r2SCAN shifted to the HSE06 gap run on TiTcIrSn [F-43m] finished: direct absorption at 589 nm = 21 per μm, efficiency of an ideal solar cell 0.5 μm thick by direct absorption = 23.3 %
r2SCAN+U shifted to the HSE06 gap run on cubic In3CrF6 [Fm-3m, No. 225] finished: direct absorption at 589 nm = 0.00 per μm, efficiency of an ideal solar cell 0.5 μm thick by direct absorption = 3.0 %
r2SCAN+U shifted to the HSE06 gap run on cubic VMoF6 [Fm-3m, No. 225] finished: direct absorption at 589 nm = 0.00 per μm, efficiency of an ideal solar cell 0.5 μm thick by direct absorption = 0.3 %
r2SCAN+U shifted to the HSE06 gap run on cubic Ba2FeTiO6 [Fm-3m, No. 225] finished: direct absorption at 589 nm = 38 per μm, efficiency of an ideal solar cell 0.5 μm thick by direct absorption = 20.9 %
r2SCAN shifted to the HSE06 gap run on cubic HfNiPb [F-43m, No. 216] finished: direct absorption at 589 nm = 50 per μm, efficiency of an ideal solar cell 0.5 μm thick by direct absorption = 1.4 %
r2SCAN shifted to the HSE06 gap run on cubic Ba2TbRuO6 [Fm-3m, No. 225] finished: direct absorption at 589 nm = 0.00 per μm, efficiency of an ideal solar cell 0.5 μm thick by direct absorption = 5.5 %
r2SCAN+U shifted to the HSE06 gap run on Sr4Fe3MoO12 [Im-3m] finished: direct absorption at 589 nm = 19 per μm, efficiency of an ideal solar cell 0.5 μm thick by direct absorption = 33.1 %
r2SCAN shifted to the HSE06 gap run on Rb2Ge2O3 [I213] finished: direct absorption at 589 nm = 0.00 per μm, efficiency of an ideal solar cell 0.5 μm thick by direct absorption = 10.6 %
r2SCAN+U+rVV10 shifted to the HSE06 gap run on orthorhombic Cs2KCoCl6 [Immm, No. 71] finished: direct absorption at 589 nm = 0.00 per μm, efficiency of an ideal solar cell 0.5 μm thick by direct absorption = 14.1 %
r2SCAN+rVV10 shifted to the HSE06 gap run on cubic RaPo [Fm-3m, No. 225] finished: direct absorption at 589 nm = 0.00 per μm, efficiency of an ideal solar cell 0.5 μm thick by direct absorption = 17.0 %
r2SCAN shifted to the HSE06 gap + SOC run on cubic CsPaSe3 [Pm-3m, No. 221] finished: direct absorption at 589 nm = 21 per μm, efficiency of an ideal solar cell 0.5 μm thick by direct absorption = 32.9 %
r2SCAN shifted to the HSE06 gap run on cubic Ra2YRuO6 [Fm-3m, No. 225] finished: direct absorption at 589 nm = 0.00 per μm, efficiency of an ideal solar cell 0.5 μm thick by direct absorption = 7.4 %
r2SCAN shifted to the HSE06 gap run on K4(O2)6Cl [Im-3] finished: direct absorption at 589 nm = 8.5 per μm, efficiency of an ideal solar cell 0.5 μm thick by direct absorption = 22.6 %
r2SCAN+U shifted to the HSE06 gap run on Ba2MnPuO6 [Fm-3m] finished: direct absorption at 589 nm = 38 per μm, efficiency of an ideal solar cell 0.5 μm thick by direct absorption = 17.2 %
r2SCAN+U shifted to the HSE06 gap run on quadruple perovskite LuCu3Fe4O12 finished: direct absorption at 589 nm = 4.0 per μm, efficiency of an ideal solar cell 0.5 μm thick by direct absorption = 21.7 %
r2SCAN shifted to the HSE06 gap run on cubic Ru2HfSi [Fm-3m, No. 225] finished: direct absorption at 589 nm = 36 per μm, efficiency of an ideal solar cell 0.5 μm thick by direct absorption = 26.5 %
r2SCAN shifted to the HSE06 gap run on antifluorite Mg2Ge [Fm-3m] finished: direct absorption at 589 nm = 2.4 per μm, efficiency of an ideal solar cell 0.5 μm thick by direct absorption = 3.7 %
r2SCAN shifted to the HSE06 gap run on cubic CaAgP [F-43m, No. 216] finished: direct absorption at 589 nm = 5.4 per μm, efficiency of an ideal solar cell 0.5 μm thick by direct absorption = 31.9 %
r2SCAN shifted to the HSE06 gap run on cubic NaLi2Bi [Fm-3m, No. 225] finished: direct absorption at 589 nm = 9.5 per μm, efficiency of an ideal solar cell 0.5 μm thick by direct absorption = 20.9 %
r2SCAN+rVV10 shifted to the HSE06 gap run on Ag3TaTe4 [P-43m] finished: direct absorption at 589 nm = 0.00 per μm, efficiency of an ideal solar cell 0.5 μm thick by direct absorption = 10.0 %
r2SCAN shifted to the HSE06 gap run on cubic RuTeSe [P213, No. 198] finished: direct absorption at 589 nm = 3.3 per μm, efficiency of an ideal solar cell 0.5 μm thick by direct absorption = 20.2 %
r2SCAN+rVV10 shifted to the HSE06 gap run on cubic Cs2LiEuCl6 [Fm-3m, No. 225] finished: direct absorption at 589 nm = 0.00 per μm, efficiency of an ideal solar cell 0.5 μm thick by direct absorption = 13.2 %
r2SCAN shifted to the HSE06 gap run on cubic NbMnCoAl [F-43m, No. 216] finished: direct absorption at 589 nm = 56 per μm, efficiency of an ideal solar cell 0.5 μm thick by direct absorption = 32.3 %
r2SCAN+U+rVV10 shifted to the HSE06 gap run on Cs2KTiBr6 [Immm] finished: direct absorption at 589 nm = 0.00 per μm, efficiency of an ideal solar cell 0.5 μm thick by direct absorption = 1.4 %